- monoclinic Mo4S6SeTe (space group Pm, No. 6), +0.75% shear deformation between [010] and [001]: PBE+D3(BJ) mean electron effective mass 0.72 m_e
- KScTi2O6 (space group Fm-3m): r²SCAN mean electron effective mass 0.62 m_e
- cubic perovskite cesium lead bromide, uniaxial strain ε = +0.8% along [111]: PW91 mean electron effective mass 0.22 m_e
- monoclinic AlCu2InO4 (space group P2/m, No. 10), under biaxial strain of -2.4% in the (001) plane, other dimensions fixed: PBEsol+U mean electron effective mass 0.46 m_e
- Na2SnPbI6 (space group P4/mmm): PBE mean electron effective mass 0.10 m_e
- tetragonal SeTe2Zn3 (space group I-4m2, No. 119): LDA mean electron effective mass 0.09 m_e
- NaLaZr2O6 (space group Cm): PBEsol (remark: doubtful) mean electron effective mass 0.78 m_e
- trigonal Al3As2Sb (space group P3m1, No. 156): WC (remark: doubtful) mean electron effective mass 0.10 m_e
- orthorhombic Hf3O8Zr (space group Cmmm, No. 65): PBEsol (remark: doubtful) mean electron effective mass 0.88 m_e
- orthorhombic MgPb2S2Se (space group Imm2, No. 44), (001) plane strained biaxially by -1.5%: PBEsol mean electron effective mass 0.22 m_e
- MoSe4W, two-dimensional (2D) nanosheet: revPBE (remark: doubtful) mean electron effective mass 0.50 m_e
- WMo3O12, sheet, +1% biaxial strain in its plane: GLLB-SC mean electron effective mass 0.73 m_e